Compound; System; Functional; Remark; Energy relative to the bulk rutile (P42/mnm) phase [meV per cation]; Energy of the crystal that it was cut from relative to the bulk rutile (P42/mnm) phase [meV per cation]
a free-standing (112) film of 4 cation layers cut from anatase (I41/amd) TiO2; bare; one-shot HSE06 on r2SCAN+rVV10 orbitals and geometries; "not checked against measurements; these methods wrongly put other TiO2 phases below rutile"; 294.8; -90.5